DFT results

At the rev-vdW-DF2 level, Rh(C2H4)(PF3)2 adsorbed on Rh(111) shows a nearest-neighbour distance from adsorbate Rh to surface Rh of 2.44 angstrom, a smallest bond length between P of the adsorbate and Rh of the surface of 2.25 angstrom, a Rh–C bond length in the adsorbate of 2.15 angstrom, an internal C-C bond length of the adsorbate of 1.40 angstrom, a longest intra-adsorbate Rh-P bond length of 2.43 angstrom and a longest intra-adsorbate F-P bond length of 1.64 angstrom.